Simulation summary

## tungsten disulphide (WS₂), sheet, 180°-twisted bilayer, S-on-W stacking
HSE06@PBE results
IP: 5.48 eV